Crystal, Symmetry, System, Theory, Remark, Result
m-hafnium dioxide, -, "oxygen self-interstitial (Oᵢ), spin magnetic moments of 0 and 1 μB in charge states 0 and -1, respectively", DFT-HSE06, one charge is never the lowest (negative U), transition level above valence band (0/-1) 2.89 eV; transition level below conduction band (0/-1) 2.83 eV
V_Sn in free-standing monolayer 1T-SnSe₂, -, -, DFT-HSE06, the carrier is lower when delocalised; the same atoms are lower as another defect; such values missed their lab check, transition level above valence band (0/-1) 1.82 eV; transition level below conduction band (0/-1) -0.30 eV; transition level relative to the vacuum level (0/-1) -4.75 eV
Pd on Mo's site in free-standing monolayer 2H-MoTe2, -, -, r²SCAN+rVV10 + SOC, such values missed their lab check, transition level above valence band (0/-1) 0.75 eV; transition level below conduction band (0/-1) 0.29 eV; transition level relative to the vacuum level (0/-1) -4.20 eV; transition level above valence band (-1/-2) 1.45 eV; transition level below conduction band (-1/-2) -0.42 eV; transition level relative to the vacuum level (-1/-2) -3.49 eV
Si2ON2, Cmc21, B on N's site, DD-RSH-CAM, the host's gap may be too wide, transition level above valence band (-1/-2) 6.29 eV; transition level below conduction band (-1/-2) 1.82 eV
additional cobalt atom in the amorphous GeSe₂ matrix, -, mean of per-cell minimum-energy sites, HSE06 on r²SCAN geometries, not checked against measurements; a learned potential made the glass; the guest binds to a flaw of the glass in some cells; this method may prefer other sites, transition level above valence band (+2/0) 0.42 eV
ordered In₀.₁₂₅Al₀.₈₇₅N, "Cm, monoclinic", "interstitial chlorine (Clᵢ), alloy with ordered site occupancies", G0W0@r²SCAN + r²SCAN relaxation energies, a lower state may be missing; not converged with the cell's size; the host's gap may be too narrow; not checked against measurements, transition level above valence band (+1/0) 3.37 eV; transition level above valence band (0/-1) 3.40 eV
a-Ga-Zn-O (Ga:Zn = 5:1) containing an O_i defect, -, "at a site where it rests at charge 0 as a peroxide ion, with O bonded to Ga at 1.90 Å, Ga at 2.23 Å, Zn at 2.36 Å, and O bonded to Ga at 1.96 Å, Ga at 2.08 Å", DFT-r2SCAN, "a learned potential made the glass; not checked against measurements, and a related check on crystals missed; one site in one model", transition level above valence band (0/-2) 0.80 eV
tetragonal PbTiO3, P4mm, interstitial P, DD-RSH-CAM, a lower state may be missing; an unsure finite-size correction; this method missed its lab check, transition level above valence band (+5/+3) 1.67 eV; transition level below conduction band (+5/+3) 2.21 eV